We ran PBEsol on HSE06 geometries on interstitial Pt (Pt_i) in wurtzite gallium(III) nitride (charge +1, spin 1/2, about C1 symmetry, nucleus: Ga with 4 N at 1.90 to 1.95 Å, 3.6 Å from the atom with the most spin) (remark: the isotropic part lacks core polarization) and found that its A_iso(⁶⁹Ga) is -17.1 MHz and its dipolar hyperfine coupling T(⁶⁹Ga) (A∥ = A_iso + 2T) is 1.63 MHz.
When the S–vacancy complex (SO–VO) in monoclinic gallia (charge +1, spin 1/2, on the O site with 3 Ga at a mean 1.91 Å and the O site with 3 Ga at a mean 1.91 Å, about C1 symmetry, nucleus: Ga with 5 O at 1.90 to 2.02 Å, 3.54 Å from the atom with the most spin) is calculated with r2SCAN on HSE06 geometries (remark: this charge is never the stable one; the isotropic part lacks core polarization; in a test radical the isotropic part was over 25% off the all-electron value), the A_iso(⁶⁹Ga) is 116 MHz and the dipolar hyperfine coupling T(⁶⁹Ga) (A∥ = A_iso + 2T) is 6.31 MHz.
We ran r2SCAN on HSE06 geometries on interstitial W (W_i) in cubic gallium(III) arsenide (charge +1, spin 1/2, about C3v symmetry, nucleus: Ga with 4 As at 2.44 to 2.48 Å, 4.68 Å from the atom with the most spin, mean of 6 alike) (remark: the isotropic part lacks core polarization; in a test radical the isotropic part was over 25% off the all-electron value) and found that its A_iso(⁶⁹Ga) is -11.0 MHz and its dipolar hyperfine coupling T(⁶⁹Ga) (A∥ = A_iso + 2T) is -0.54 MHz.
We ran PBEsol on HSE06 geometries on the Ga–vacancy complex (GaAl–VAl) in corundum (aluminium oxide) (charge -2, spin 1/2, about C1 symmetry, nucleus: Ga with 6 O at 1.81 to 2.19 Å, part of the defect, 4.13 Å from the atom with the most spin) (remark: the isotropic part lacks core polarization) and found that its A_iso(⁶⁹Ga) is -7.12 MHz and its dipolar hyperfine coupling T(⁶⁹Ga) (A∥ = A_iso + 2T) is 0.88 MHz.
When the Cd–O complex (CdGa–OP) in zinc blende gallium(III) phosphide (F-43m) (charge -1, spin 1/2, about C3v symmetry, nucleus: Ga with 4 P at 2.36 to 2.38 Å, 4.0 Å from the atom with the most spin, mean of 6 alike) is calculated with HSE06 (remark: this charge is never the stable one; probably depends on the cell's size; the isotropic part lacks core polarization), the A_iso(⁶⁹Ga) is 113 MHz and the dipolar hyperfine coupling T(⁶⁹Ga) (A∥ = A_iso + 2T) is 2.90 MHz.
When the Al–Li complex (AlZn–LiZn) in IGZO (P2/m) (Ga and Zn ordered in rows, charge +1, spin 1/2, about C1 symmetry, nucleus: Ga with 5 O at 1.87 to 2.12 Å, 1.92 Å from the atom with the most spin) is calculated with r2SCAN on HSE06 geometries (remark: the isotropic part lacks core polarization; in a test radical the isotropic part was over 25% off the all-electron value), the A_iso(⁶⁹Ga) is -79.5 MHz and the dipolar hyperfine coupling T(⁶⁹Ga) (A∥ = A_iso + 2T) is -1.52 MHz.